Calculated properties

## melt-quenched amorphous Ta0.78Ti0.22O2.39
r2SCAN+rVV10 results
remark: a learned potential made the glass
gravimetric density: 6.853 g/cm³
E-modulus: 100.070 GPa
mean cation coordination number: 5.610
average distance between bonded atoms: 1.952 Å
formation energy per atom: -3.076 eV per atom

## melt-quenched amorphous O0.5714In0.1429Ga0.1429Zn0.1429, As-for-Ga substitution, site average, Fermi energy at the valence band maximum, relative to black arsenic and α-Ga
r2SCAN results
remark: the same calculation in HSE06 failed its lab check; a learned potential made the glass; only 3 of 6 sites gave a value
defect formation energy (q = -1): 5.06 eV